Calculated properties

With r2SCAN+rVV10//rev-vdW-DF2, we obtain for Mo(NO)_ads → Mo_ads + NO_ads on molybdenum (110) (remark: this method puts whole depositions too far uphill; a ligand is bound by another atom than usual) a ΔEr (each adsorbed species calculated separately) of -0.04 eV.
With RPBE//rev-vdW-DF2, we obtain for the reaction Ru(tmm)* → Ru(CH2C(CH)CH2)* + H* on Ru(0001) precovered with 11.8 O per nm² (1.02 nm² cell, tmm: trimethylenemethane) (remark: this method puts whole depositions too far uphill) a ΔEr (each adsorbed species calculated separately) of 1.43 eV.